{"compound": "bixbyite In2O3", "system": "vacancy–N defect pair (V_In–N_O), charge +1, spin 1/2, on the In site with 6 O at a mean 2.19 Å, about C1 symmetry, nucleus: O with 1 N at 1.36 Å and 2 In at 2.30 to 2.33 Å, 1.36 Å from the atom with the most spin, mean of 2 alike", "method": "HSE06", "remark": "this charge is never the stable one", "principal ¹⁷O hyperfine value (smallest in size) [MHz]": 6.28, "principal ¹⁷O hyperfine value (middle in size) [MHz]": 9.20, "principal ¹⁷O hyperfine value (largest in size) [MHz]": -57.1, "core-polarization part of the isotropic ¹⁷O hyperfine coupling [MHz]": 15.7}
{"compound": "reaction Ru(cymene)(chd)* + O* → Ru(cymene)* + cyclo[CH(O)CH2CH2CHCHCH]* on Ru(10-15) precovered with 5.9 O per nm²", "system": "1.69 nm² cell, chd: 1,3-cyclohexadiene, cymene: p-cymene", "method": "optB88-vdW//rev-vdW-DF2", "remark": "the same calculation in rev-vdW-DF2 missed its lab check on clean surfaces' barriers; the layer rearranges into a higher form than its reference, and a lower one may exist; an adsorbate's ring lies on the surface, and has nearly left its metal; an adsorbed state may be short-lived; it may split as it lands; the barrier may be far too high, as the path may not begin at the reactant's lowest pose; the search may have missed a lower arrangement of the layer; a lower path, on which other bonds change too, may exist; an earlier saddle may be higher", "activation barrier from the separately adsorbed reactants [eV]": 1.82}
{"compound": "amorphous In-Ga-Zn oxide (In:Ga:Zn = 4:1:1)", "system": "In atom (bonded to 5 O; to 4 O without the defect; 2.83 Å from the defect) at interstitial H (charge +1; as a hydroxyl; nearest metals In at 2.5 Å, Zn at 2.5 Å, In at 2.6 Å, In at 2.8 Å and In at 3.0 Å)", "method": "LAK on r²SCAN geometries", "remark": "such values missed their lab check, which had only other elements; a learned potential made the glass", "quadrupole coupling C_Q of ¹¹⁵In [MHz]": -268}
{"compound": "suspended 8-cation-layer-thick membrane cut parallel to the (100) plane of polar orthorhombic HfO2 (Pmn2_1)", "system": "indexed in a 3.4 × 5.1 × 3.8 Å basis, double-sided H2O adsorption, 2 per side per 39 Å² cell", "method": "r²SCAN+rVV10", "remark": "not checked against measurements", "polar displacement in the film's middle as a share of the bulk's (along the bulk's direction) [%]": 99, "polar displacement of the cations relative to the anions in the film's middle (in-plane magnitude) [Å]": 0.311, "polar displacement of the cations relative to the anions in the film's middle (out-of-plane magnitude) [Å]": 0.000}
{"compound": "amorphous gallium-zinc oxide (2:1 Ga:Zn)", "system": "O atom (bonded to 3 Ga; 3.43 Å from the defect) at an O vacancy holding one H (charge +1; as H on metal; the missing O was bonded to 2 Ga and 2 Zn; nearest metals Zn at 1.9 Å, Ga at 1.9 Å, Zn at 2.4 Å, Ga at 2.4 Å and Zn at 3.4 Å)", "method": "HSE06 on r²SCAN geometries", "remark": "such values missed their lab check; a learned potential made the glass", "quadrupole coupling C_Q of ¹⁷O [MHz]": 4.64}
{"compound": "vapor-phase reaction of the acetylacetonate complex Cu(acac) with Si2H6 yielding Cu(SiH3)2(acac)", "system": "acac: acetylacetonate", "method": "ωB97M-V//ωB97X-D3(BJ)", "remark": "this method missed its lab check on activation energies", "activation enthalpy at 298 K (from separated reactants, singlet path) [kJ/mol]": -74.5}
{"compound": "diffusion of the pair of substitutional Zn and a vacancy on Ru sites along the Σ5 (310)[001] symmetric tilt grain boundary in CsCl-type RuAl", "method": "r2SCAN", "remark": "not checked against measurements", "segregation energy from the same defect in bulk RuAl (negative if bound) [eV]": -1.37}
{"compound": "trivalent Ge center back-bonded to two Ge atoms and one O atom near the Ge(001)/SiO2 interface", "system": "0.6 Å into the Ge from interface 1, total charge 0, reaction: Ge• + HCl → Ge-Cl + H", "method": "r2SCAN", "remark": "one path at one site in one model; a route with other bond changes is lower; the released atom ends up bonded, not free; an end point may not be fully relaxed; may include a change elsewhere in the stack; more than one step, with one saddle converged; not checked against measurements", "reverse barrier [eV]": 0.67}
{"compound": "the gas-phase ligand exchange SiBr4 + SiH2Cl2 → SiHBr3 + SiHBrCl2", "method": "transition-state theory with Eckart tunneling on PBE0-D3(BJ)//ωB97X-D3(BJ)", "remark": "not checked against measurements", "log10 of the rate constant in cm³ molecule⁻¹ s⁻¹ (100 °C, high-pressure limit)": -37.4, "log10 of the rate constant in cm³ molecule⁻¹ s⁻¹ (200 °C, high-pressure limit)": -32.7, "log10 of the rate constant in cm³ molecule⁻¹ s⁻¹ (300 °C, high-pressure limit)": -29.6, "log10 of the rate constant in cm³ molecule⁻¹ s⁻¹ (400 °C, high-pressure limit)": -27.4}
{"compound": "In-Ga-Zn oxide (amorphous, 5:1:3 metal atomic ratio)", "system": "O atom (bonded to 3 In and 1 Zn; 3.80 Å from the defect) at an O vacancy with one H 3.7 Å away (charge +1; as H on metal; the missing O was bonded to 3 In and 1 Zn; the metals nearest to the vacant site are Zn at 1.6 Å, In at 2.1 Å, In at 2.6 Å, Zn at 3.0 Å and In at 3.0 Å)", "method": "r2SCAN", "remark": "such values missed their lab check; a learned potential made the glass", "quadrupole coupling C_Q of ¹⁷O [MHz]": 2.56, "field-gradient asymmetry η": 0.13}
{"compound": "an O dangling bond (backed by two Hf) near the interface of amorphous HfO2 on monolayer MoS2", "system": "1.2 Å into the amorphous HfO2 from interface 1, total charge 0, reaction: O-H → bare O + H on a nearby anion", "method": "HSE06+D3(BJ)", "remark": "one path at one site in one model; the products have a lower arrangement; not checked against measurements", "reverse barrier [eV]": 0.29, "reaction energy (final less initial state) [eV]": 0.56}
{"compound": "Co", "space_group": "Fm-3m", "system": "Mn-N pair (Mn on Co's site and interstitial N), 108-site supercell", "method": "PBEsol on rescaled r²SCAN geometries", "remark": "not checked against measurements; the functionals find different magnetic states; only an order of magnitude, with no vibrational entropy", "log10 of the equilibrium pairing constant (the pairs' concentration over the product of the lone atoms', all per host atom, in dilute solution at 100 °C)": 4.7, "log10 of the equilibrium pairing constant (the pairs' concentration over the product of the lone atoms', all per host atom, in dilute solution at 400 °C)": 3.0}
{"compound": "(110) surface of germanium with one H atop every top-layer Ge atom", "system": "etch step (*Ge)(*GeH)GeBr2 + Br(g) → (*Ge)GeBr3 + *GeH• (Br• breaking the Ge-Ge chain bond; once the site has reacted with 1 HBr), 1.36 nm² supercell", "method": "HSE06-D3(BJ)//r²SCAN+rVV10", "remark": "not checked against measurements; other bonds change too; without the halogen atom's spin-orbit coupling", "reaction energy (from the separated reactants to the product) [eV]": -1.43}
{"compound": "MgO", "space_group": "Fm-3m, #225", "system": "B–B defect pair (B_Mg–B_Mg), charge -1, spin 1/2, about C2v symmetry, nucleus: Mg with 6 O at 2.05 to 2.20 Å, 2.7 Å from the atom with the most spin, mean of 4 alike", "method": "DD-PBE0 on HSE06 geometries", "remark": "the isotropic part lacks core polarization", "isotropic ²⁵Mg hyperfine coupling a [MHz]": 0.99, "axial ²⁵Mg hyperfine coupling b (A∥ = a + 2b) [MHz]": -0.12}
{"compound": "zinc blende GaP", "space_group": "F-43m, #216", "system": "H–Te defect pair (H_i–Te_P), ground-state structure at each charge state q", "method": "DD-r²SCAN", "remark": "not checked against measurements", "isotropic principal value of the elastic dipole (positive if it expands the crystal) (charge 0) [eV]": 10.2}
{"compound": "Al3Sc", "space_group": "Pm-3m, #221", "system": "unsupported (110) film with a thickness of 1.3 nm, made, 9-atomic-layer slab, Al termination on both surfaces, ordered H overlayer adsorbed on the upper one at a coverage of 4.2 atoms/nm², 300 K, current ∥ [001], atomic-sphere projection", "method": "r2SCAN", "share of the ballistic conductance (on the adsorbed H) [%]": 0.6, "share of the ballistic conductance (layer 1 from the top, Al) [%]": 5.3, "share of the ballistic conductance (layer 2 from the top, Al/Sc) [%]": 19.0, "share of the ballistic conductance (layer 3 from the top, Al) [%]": 4.1, "share of the ballistic conductance (layer 4 from the top, Al/Sc) [%]": 13.6, "share of the ballistic conductance (layer 5 from the top, Al) [%]": 5.1}
{"compound": "SiHCl2 adsorbed on the N(CH3)2-precovered Si-terminated TaSi2(10-12) surface (3.9 N(CH3)2/nm²)", "system": "supercell area of 1.53 nm²", "method": "rev-vdW-DF2", "remark": "the layer rearranges into a higher form than its reference, and a lower one may exist", "net Bader charge on the adsorbate [e]": -0.59, "work function change on adsorption [eV]": 0.52, "highest harmonic wavenumber of the adsorbate [cm-1]": 2110}
{"compound": "V_O–H complex near the a-HfO2/a-SiO2 interface, model 2", "system": "0.3 angstroms inside the HfO2 (amorphous) from interface 1", "method": "HSE06", "remark": "one site in one model; the passivant doesn't stay bonded at the defect", "net spin moment (charge state +3) [μB]": 0.00, "length of the H atom's shortest bond, to O (charge state +3) [Å]": 0.979, "intrinsic atomic orbital (IAO) charge of the H atom (charge state +3) [e]": 0.39}
{"compound": "reaction CoCp2* → Co(cyclo[CCHCHCHCH])(Cp)* + H* on Co/Si-terminated CoSi(100) precovered with 5.1 CH3 per nm²", "system": "supercell area of 1.56 nm²", "method": "harmonic transition-state theory on r²SCAN+rVV10//rev-vdW-DF2", "remark": "the same calculation in rev-vdW-DF2 missed its lab check on clean surfaces' barriers; the slab's lower magnetic state isn't used; may be too fast, as any rise to the separated fragments isn't counted", "log10 of the forward rate constant in s⁻¹ (200 °C)": 13.0, "log10 of the forward rate constant in s⁻¹ (300 °C)": 13.1, "log10 of the forward rate constant in s⁻¹ (400 °C)": 13.1}
{"compound": "Nb", "space_group": "Im-3m, #229", "system": "Mn on a lattice site (Mn_Nb)", "method": "r2SCAN", "remark": "not checked against measurements", "solution energy (against bulk Mn) [eV]": 0.13}
{"compound": "an O vacancy with added S near the interface of SiO2 on the polar faces of 4H-SiC", "system": "0.9 Å into the amorphous SiO2 from interface 1, the Si face, (0001), of 4H-SiC against SiO2", "method": "HISS", "remark": "one site in one model; one charge is only metastable; the same calculation in HSE06 missed its lab check", "transition level above valence band of 4H-SiC (+1/0) [eV]": -0.12}
{"compound": "bare In0.5Ga0.5As(110)", "system": "surface Ga atom (bonded to 3 As, and to F of the adsorbate; 2.7 Å below the adsorbate-free surface's top heavy atom) beside reacted NF3 (split into F2N (on As) and F (on Ga and In)), coverage 0.69 per nm²", "method": "HSE06 ΔSCF on r²SCAN+rVV10 geometries", "remark": "its lab check passed, but had no case like this; the alloy is an ordered stand-in; its calibration, in a metal, may not carry over; other products may be lower", "core-level Ga 2p3/2 binding energy (from the vacuum level of the adsorbate-free surface, calibrated to one measured line) [eV]": 1122.13}
{"compound": "Ga in place of one Ni atom 3.3 Å below the Ni/Si-terminated NiSi(010) surface", "system": "axes b < a < c", "method": "rev-vdW-DF2", "remark": "this method missed its lab check on pure metals", "substitution energy (Ga taken from gaseous GaH3 minus 3/2 H2, Ni returned to ferromagnetic solid Ni) [eV]": 0.86, "segregation energy (from the like site 5.0 Å deep, negative if this site is favored) [eV]": -0.09}
{"compound": "the reaction W(CH3)6(g) + 6 H2O(g) → W(s) + 6 CO(g) + 15 H2(g)", "method": "ωB97M(2) with measured sublimation enthalpies", "remark": "the same calculation in ωB97M-V missed its lab check", "reaction enthalpy at 298 K [eV]": 5.95}
{"compound": "bare NiAl(110)", "system": "ordered monolayer of the phosphonic acid C10H6F17O3P (R-PO(OH)2 → RPO3* + H2, R = 1H,1H,2H,2H-perfluorodecyl)", "method": "BEEF-vdW on rev-vdW-DF2 geometries", "remark": "not checked against measurements; a small difference, which magnifies errors", "reaction energy per added molecule (on going from 2.47 to 2.89 per nm², negative if favourable) [eV]": -3.4, "reaction energy per added molecule (on going from 2.89 to 3.46 per nm², negative if favourable) [eV]": -2.8}
{"compound": "MoH2Cp2 adsorbed on Mo(321) precovered with 10.8 O per nm²", "system": "1.67 nm² cell", "method": "r²SCAN+rVV10//rev-vdW-DF2", "remark": "the same calculation in rev-vdW-DF2 missed its lab check on clean surfaces; an adsorbate's ring lies on the surface, and has nearly left its metal; an adsorbed state may be short-lived; it may split as it lands", "adsorption energy (negative if bound) [eV]": -1.86, "change in adsorption energy from the clean surface (positive if weaker) [eV]": 3.21}
{"compound": "clean Si(111)-2x2, adatom model", "system": "reaction Sb(CH3)3(g) → Sb(CH3)2* + CH3* (dissociative adsorption; Sb(CH3)2 goes to the Si rest atom and CH3 to the Si adatom) at an adatom and the nearest rest atom (bare Si and bare Si), 1.54 nm² supercell", "method": "RPBE//r²SCAN+rVV10", "remark": "not checked against measurements; the path was followed in a higher electronic state; the surface has already gained unpaired spins", "adsorption energy before reaction (negative if bound) [eV]": -0.10}
{"compound": "GaP(001) 2×2 surface under H coverage", "system": "neutral Cd atom on Ga's site, one H per dimer, 1.18 nm² cell", "method": "RPBE//r²SCAN+rVV10", "remark": "r2SCAN+rVV10 missed its lab check", "segregation energy from the tenth atomic layer to the second atomic layer (negative if favourable) [eV]": -0.54, "segregation energy from the tenth atomic layer to the fourth atomic layer (negative if favourable) [eV]": -0.44, "segregation energy from the tenth atomic layer to the sixth atomic layer (negative if favourable) [eV]": -0.01, "segregation energy from the tenth atomic layer to the eighth atomic layer (negative if favourable) [eV]": -0.08}
{"compound": "Ti(CH3CH(CH3)O)4 adsorbed on Si-terminated C54-TiSi2(111)", "method": "detailed balance with unit sticking on optB88-vdW//rev-vdW-DF2", "remark": "the same calculation in rev-vdW-DF2 missed its lab check on binding energies", "log10 of the desorption rate constant in s⁻¹ (200 °C)": -1.3, "log10 of the desorption rate constant in s⁻¹ (300 °C)": 2.5, "log10 of the desorption rate constant in s⁻¹ (400 °C)": 5.2}
{"compound": "amorphous In-Ga oxide (In:Ga = 1:2)", "system": "O atom (bonded to 3 Ga; 3.97 Å from the defect) at an O vacancy holding two H (charge +2; as one H on metal and a hydroxyl; the missing O was bonded to 2 Ga; nearest metals Ga at 1.8 Å, Ga at 2.0 Å, Ga at 2.7 Å, In at 3.3 Å and In at 3.5 Å)", "method": "LAK on r²SCAN geometries", "remark": "such values missed their lab check; a learned potential made the glass", "quadrupole coupling C_Q of ¹⁷O [MHz]": 5.54}
{"compound": "InP model cluster In(OH)2(H2O)-PH2 at the first transition state of its indium–phosphorus bond cleavage by HF in aqueous medium", "system": "2 further explicit waters, etchant at 1 mol/L, a path on which the metal first binds the new group; at this point: H transfer", "method": "B3LYP-D4/C-PCM", "In-P distance (bond to the leaving group) [Å]": 2.541, "magnitude of the imaginary frequency [cm-1]": 719}
{"compound": "the reaction CH3C(CH2)CH2* → CH2CCH2* + CH3* on Al/Cu-terminated η2-CuAl(001) (axes b < c < a)", "method": "r²SCAN+rVV10//rev-vdW-DF2", "remark": "not checked against measurements", "reaction energy (each species adsorbed separately) [eV]": 0.10}